Simulation summary

monoclinic Bi₂Te₂O₇ (C2/m, #12), +2% strain applied along the [100] axis
functional: PBEsol
elastic strain energy: 2.283 meV atom⁻¹
uniaxial tensile stress (negative in compression): 2.299 GPa

FeRu3Ga12 (Amm2), +3.6% biaxial strain in the (001) plane, other dimensions held
functional: PBEsol
elastic strain energy: 34.64 meV atom⁻¹
⟨σ∥⟩ (tension positive): 8.381 GPa